DFT results

compound	space group	method	calculated band gap [eV]
CaHfPd2	No. 123	r2SCAN meta-GGA	0.0